crystal, symmetry, case, functional, remark, result
α-cristobalite SiO2(101) with 4.9 single Si-OH groups per nm², -, "reaction O-H* + TaCl5 → O-TaCl4* + HCl (first ligand exchange), 1.63 nm² slab cell", ωB97M-V//r2SCAN+rVV10, r2SCAN+rVV10 missed its lab check on barriers, E_a from the adsorbed state 0.46 eV; ΔE‡ measured from the infinitely separated reactants -0.74 eV; reverse reaction barrier measured from an intermediate 0.42 eV; overall kinetic barrier for reaction and desorption (largest cumulative climb between any state and a later one) 0.57 eV
"HNMe2 adsorbed on Si(100)-(2×1), with one Cl on each dimer atom", -, "coverage 0.85 × 10¹⁴ cm⁻², molecular state", r2SCAN+rVV10, -, Bader net charge on the adsorbed molecule or its fragments 0.01 e; adsorption-induced vacuum level shift -0.01 eV
amorphous InGaO_x (In/Ga = 1/5), -, "O atom (bonded to 3 Ga at 1.88 to 1.96 Å), quenched, defect-free, sample ID 1", r2SCAN meta-GGA, such values missed their lab check; a learned potential made the glass, C_Q(¹⁷O) -2.93 MHz; quadrupole asymmetry parameter η 0.86
"4H-polytype SiC, (000-1) surface with bilayer steps, remaining dangling bonds terminated by H", -, "reaction N2(g) → N2* (addition to dangling bonds; one N atom bonds to each site) at two neighbouring atoms of a step's edge (bare Si and bare Si), 2.62 nm² slab cell", transition-state theory on ωB97M-V//r2SCAN+rVV10, r2SCAN+rVV10 missed its lab check on barriers; a spin crossing wasn't calculated; a structure isn't fully relaxed; its electronic state is in doubt, "log10 of the number of barrier crossings per second per free site from the gas at 1 Torr, 1100 °C 2.7; log10 of the number of barrier crossings per second per free site from the gas at 1 Torr, 1350 °C 2.9; log10 of the number of barrier crossings per second per free site from the gas at 1 Torr, 1600 °C 3.1"
gas-phase reaction TiCl3 → TiCl2 + Cl, -, -, ωB97M-V//PBE0-D3(BJ) in PySCF, -, molar reaction enthalpy at 298 K 420.7 kJ mol⁻¹
amorphous SiBCN with 8% H (modelled as Si28B24N54C8H10), -, "reaction Si-C + H2 → Si-H + H-C of one molecule with one Si-C bond, at one 1.9 Å bond picked as typical, with the attacked Si bonded to 3 N and 1 C, and the leaving C to 2 B and 2 Si at angles of 99°, 107° and 119° to the bond", PBE0-D3(BJ) on r2SCAN+rVV10 geometries, the glass is a bond-switching model; this glass's gap and easiest reactions may be those of defects, "theoretical E_g (Γ point, unreacted cell without the molecule) 4.09 eV; theoretical cell bandgap at the Γ point with the molecule adjacent, prior to reaction 4.09 eV; theoretical band gap E_g at Γ for the transition structure 4.09 eV; theoretical band gap E_g of the simulation cell (Γ point, product) 4.06 eV"
monoclinic HfO2, -, "Si-vacancy pair (Si_Hf–V_Hf), most favourable atomic arrangement for each defect charge", HSE06 hybrid DFT, the supercell may bias an open shell's anisotropy; not checked against measurements, "E_f(strained) − E_f(unstrained) for q = -3 at E_F = E_VBM, hydrostatic ΔV/V_0 = -1.5% 148 meV; E_f(strained) − E_f(unstrained) for q = -3 at E_F = E_VBM, hydrostatic ΔV/V_0 = +1.5% -124 meV; formation energy at -2% (001) biaxial strain relative to the unstrained crystal, charge state -3, Fermi level at the valence band maximum 312 meV; formation energy at +2% (001) biaxial strain relative to the unstrained crystal, charge state -3, Fermi level at the valence band maximum -394 meV; ΔE_f (q = -3, E_F = E_VBM) at -1% strain under uniaxial stress along [100] 140 meV; ΔE_f (q = -3, E_F = E_VBM) at +1% strain under uniaxial stress along [100] -154 meV"
bare Cu(111), -, "ordered monolayer of the thiol C12H23F3S (R-SH → RS* + ½ H2, R = 12,12,12-trifluorododecyl), 3.04 molecules per nm², 1 per cell", rev-vdW-DF2, not checked against measurements; without the metal adatoms that real thiolates bind, "average reaction energy per adsorbate (uncoated surface and gas as reference, negative = favourable) -2.13 eV; monolayer formation energy per unit area from the uncoated surface and the gas (negative if favourable) -6.5 eV/nm²"
"bare Co(0001) versus methylated amorphous SiO2 (a model of SiOCH), with 2.8 Si-CH3 and 1.4 OH per nm²", -, "initial uptake of tricarbonyl(trimethylenemethane)ruthenium after the inhibitor bis(dimethylamino)dimethylsilane (100 Pa; a layer with a one-molecule gap in each cell wherever it stays, which leaves Co(0001) and SiOCH with none), under 10 Pa of precursor", transition-state theory on rev-vdW-DF2//r2SCAN+rVV10 (no better than guessing on published processes), "this method missed its lab check on sticking probabilities; first steps on ideal surfaces, not a film's selectivity; one patch of a glass that a learned potential made; the slab may have a lower form; this approach missed its lab check on selectivity; uptake on Co(0001) may be too high; uptake on SiOCH may be too low", log10 of the uptake rate ratio of Co(0001) to SiOCH at 150 °C 11.3
hydroxylated m-ZrO2(-111) surface (4.5 bridging OH/nm²), -, "reaction MoCl5 → MoCl4* + Cl* at a full inhibitor layer of acetylacetone (enol) (bound by Hacac + OH* → C5H7O2* + H2O; 3.0 per nm²), lateral cell area: 1.33 nm²", optB88-vdW//r2SCAN+rVV10, not checked against measurements; an unconfirmed saddle, "transition-state level, with the zero of energy at the separated reactants 0.34 eV; E_TS(inhibited) − E_TS(uninhibited), each at its best site 3.07 eV"
gaseous IrO2, -, name: iridium dioxide, binary-encounter-Bethe (BEB) theory on Hartree-Fock orbitals with an ωB97M-V threshold, not checked against measurements; its ionization threshold is unsure; Hartree-Fock's electronic state may differ from DFT's, "rate coefficient for ionization by electron impact (Maxwell–Boltzmann distribution, k_BT_e = 2 eV) 6.5e-17 m³/s; rate coefficient for ionization by electron impact (Maxwell–Boltzmann distribution, k_BT_e = 3 eV) 7.3e-16 m³/s; rate coefficient for ionization by electron impact (Maxwell–Boltzmann distribution, k_BT_e = 5 eV) 6.2e-15 m³/s; rate coefficient for ionization by electron impact (Maxwell–Boltzmann distribution, k_BT_e = 10 eV) 3.9e-14 m³/s"
gaseous Rh(Me-amd)2, -, "name: bis(N,N'-dimethylacetamidinato)rhodium", r2SCAN-D4//ωB97X-D3(BJ), not checked against measurements, vertical ionisation energy (VIE) 6.12 eV; EA_v 0.26 eV; adiabatic electron affinity (AEA) 0.46 eV; anion VDE 0.68 eV
gaseous BeF2⁻, -, "doublet, anion of: beryllium difluoride", ωB97X-D3(BJ), the ion is at best metastable, zero-point energy 0.136 eV
amorphous In-Zn oxide (In:Zn = 1:2), -, "Zn atom (bonded to 4 O; 2.40 Å from the defect) at interstitial H (charge -1; as a hydroxyl; nearest metals Zn at 2.4 Å, In at 2.4 Å, In at 2.8 Å, Zn at 3.0 Å and In at 3.0 Å)", HSE06 on r2SCAN geometries, "such values missed their lab check; a learned potential made the glass; it may ionize in a larger cell; metals trap two of the electrons, and in HSE06 such forms are almost never as stable as charge +1", ⁶⁷Zn quadrupole coupling C_Q (eQV_zz/h) -19.1 MHz
reaction chd* → cyclo[CH2CHCHCHCHCH]* + H* on Ru(0001) precovered with 1.9 (EtCp) per nm², -, "1.59 nm² cell, chd: 1,3-cyclohexadiene", harmonic transition-state theory on rev-vdW-DF2, "this method missed its lab check on clean surfaces' barriers; may be too fast, as any rise to the separated fragments isn't counted", log10 of the forward rate coefficient in s⁻¹ at 200 °C 11.1; log10 of the forward rate coefficient in s⁻¹ at 300 °C 11.4; log10 of the forward rate coefficient in s⁻¹ at 400 °C 11.6
the reaction CH2NH2* → CHNH2* + H* on Rh(111), -, -, harmonic transition-state theory on RPBE//rev-vdW-DF2, -, "log10 of the forward rate coefficient in s⁻¹ at 200 °C 7.5; log10 of the forward rate coefficient in s⁻¹ at 300 °C 8.4; log10 of the forward rate coefficient in s⁻¹ at 400 °C 9.0; log10(k_rev/s⁻¹) at 300 °C, per site at unit coverages 7.8"
Pca21-phase Hf0.5Zr0.5O2 doped with 3.12% Gd and 3.12% Sc (cation-site basis) and containing 1.56% compensating O vacancies (O-site basis), -, "σ = 0, Hf15Zr15GdScO63 SQS (one configuration), homogeneous P reversal through Pbcm, O anions traversing the metal planes", r2SCAN+rVV10, this method missed its lab check; real films switch at far lower fields, "intrinsic coercive field from the maximum slope of the switching path, forward 16.1 MV/cm; intrinsic coercive field for backward switching, from the steepest slope of the energy path 16.8 MV/cm"
Al3Ti, "I4/mmm, No. 139", "self-supporting film (orientation (112), thickness 0.46 nm), D022 structure, 2 atomic layers", r2SCAN meta-GGA, "magnetic here, unlike the bulk, perhaps spuriously", "optimized spacing between layers 1 and 2, counted from the top surface 2.240 angstrom"
interstitial H near the interfaces of SiO2 on 4H-SiC(0001) and (000-1), -, "4.7 Å into the 4H-SiC from interface 2, the C face, (000-1), of 4H-SiC against SiO2, bonded to 1 C + 1 Si at charge +1, bonded to 3 Si at charge -1", HSE06 hybrid DFT, one site in one model; shallow levels aren't counted, thermodynamically stable charge state with E_F at the 4H-SiC valence band maximum 1 e; most stable charge state when E_F lies at the CBM of 4H-SiC -1 e
interstitial O in amorphous In-Ga oxide (In:Ga = 1:2), -, "at a site where it rests at charge 0 as a peroxide ion, with O bonded to Ga at 1.93 Å, In at 2.58 Å, and O bonded to In at 2.09 Å, In at 2.22 Å", DD-PBE0, "a learned potential made the glass; not checked against measurements, and a related check on crystals missed; one site in one model", E_CBM - E(0/2-) 1.46 eV; E(0/2-) - E_VBM 2.33 eV
"fluorinated (010)-oriented beta-phase Ga2O3, fluorine areal density 11.6×10¹⁴ cm⁻²", -, "ligand transfer F* + Al(CH3)3 → CH3* + AlF(CH3)2, which hands CH3 to a top Ga atom (originally bonded to 3 F and 2 O; already with 2 CH3 in place of as many F; already 2.8 Å from its original site), lateral cell area of 1.37 nm²", HSE06-D3(BJ)//r2SCAN+rVV10, "not checked against measurements; a surface atom is also pulled from its site; the surface is metastable, as it has a lower form", "reaction energy from the separated reactants to the adsorbed products, before desorption -1.33 eV"
amorphous InZnO_x (In/Zn = 1/3), -, "In atom (neighbours O at 2.03, 2.10, 2.14, 2.19 and 2.24 Å; nearest metal Zn at 2.90 Å), quenched, defect-free, sample ID 3", HSE06 ΔSCF on r2SCAN geometries, not checked against measurements; a learned potential made the glass, In 3d core-level binding energy shift relative to the In average in the defect-free film 0.02 eV
gas-phase reaction IrCl2 → IrCl + Cl, -, -, ωB97M(2)//PBE0-D3(BJ), not checked against measurements; spin-orbit coupling is treated only roughly, BDE_298 396.0 kJ mol⁻¹
free-standing brookite TiO2(100) slab with 6 cation layers, -, "hkl for a 9.2 × 5.4 × 5.1 Å cell, 1 O_ads (peroxo) per 28 Å² cell per side", r2SCAN on r2SCAN+rVV10 geometries, not checked against measurements, "surface energy σ (mean of both faces, relative to the crystal and free O2 at 0 K) 1.44 J/m2; energy change on O2 uptake by the bare film to form peroxide, per oxygen atom added (negative if favored) 0.491 eV; magnitude of the vacuum-level step across the film 0.01 eV"
amorphous Ga-Zn oxide (Ga:Zn = 5:1), -, "O atom (bonded to 4 Ga; to 3 Ga without the defect; 2.88 Å from the defect) at an O vacancy holding one H (charge -1; as H on metal; the missing O was bonded to 3 Ga; nearest metals Ga at 1.3 Å, Ga at 2.0 Å, Ga at 2.4 Å, Ga at 3.0 Å and Ga at 3.5 Å)", r2SCAN meta-GGA, "such values missed their lab check; a learned potential made the glass; metals trap two of the electrons, and in HSE06 such forms are almost never as stable as charge +1", C_Q(¹⁷O) 4.70 MHz; quadrupole asymmetry parameter η 0.34
the gas-phase reaction InH2(NEt2) → InH + HNEt2, -, -, r2SCAN-D4//PBE0-D3(BJ), not checked against measurements, "H_TS − H_reactants at 298 K, single step 168.6 kJ mol⁻¹"
t-Hf0.5Zr0.5O2:Al (P42/nmc) with 6.25% Al on the cation sublattice and 1.56% charge-compensating V_O on the O sublattice, -, "epitaxially strained to the (001) plane of the polar phase at +1% biaxial strain, in its own lowest-energy orientation, single Hf15Zr15Al2O63 SQS", DFT (PBEsol), "the same calculation in r2SCAN+rVV10 missed its lab check; the tetragonal cell is distorted, and is tetragonal only on average", mean static k value at fixed strain 26.6; clamped out-of-plane static dielectric constant with the c axis lying in the film plane 32.0; smallest eigenvalue of the static ε_r tensor at zero strain change 18.7; intermediate principal static dielectric constant at constant strain 27.5; highest principal static relative permittivity at constant strain 33.6
"Mo(110), with half a layer of O in threefold hollows (2×1)", -, "surface Mo atom (bonded to H, O and 10 Mo, and to S of the adsorbate; 1.1 Å below the adsorbate-free surface's top heavy atom) beside reacted MeSH (split into CH3S (on Mo) and H (on Mo)), coverage 0.89 per nm²", RPBE ΔSCF on r2SCAN+rVV10 geometries, "its lab check passed, but had no case like this; other products may be lower", "E_B(Mo 3d5/2) (E_F = 0, calibrated to one experimental line) 228.14 eV; Mo 3d5/2 BE shift from the substrate signal 0.24 eV"
non-crystalline HfF4, -, "ligand transfer F* + AlCl(CH3)2 → Cl* + AlF(CH3)2, which hands Cl to a top Hf atom (originally bonded to 6 F), lateral cell area of 1.39 nm²", r2SCAN+rVV10, this method missed its lab check on barriers; a barrierless path may exist; a lower path may exist; much of the barrier may be the way back from a partly reacted state; one site of one small amorphous model, "relative energy of the transition state, with the separated reactants as zero -0.85 eV; E_TS − E_products(ads) 0.71 eV"
the gas-phase reaction CoCp(CO)2 → Co(CO)2 + Cp, -, -, r2SCAN-D4//PBE0-D3(BJ), not checked against measurements, BDE_298 367.7 kJ mol⁻¹
free-standing (101) slab of polar orthorhombic (Pca21) Hf0.5Zr0.5O2 with 8 cation layers, -, "polar axis along c, alternating Hf and Zr planes, 4 H2O adsorbed per 37 Å² surface cell on each side", r2SCAN on r2SCAN+rVV10 geometries, not checked against measurements, energy of the parent bulk crystal relative to the bulk monoclinic (P21/c) phase 54.6 meV per cation
gaseous IrCl(OH)⁺, -, cation of: chloro(hydroxo)iridium, ωB97M-V//ωB97X-D3(BJ), a ground state's spin is unsure; spin-contaminated, ground-state spin multiplicity (2S + 1) 1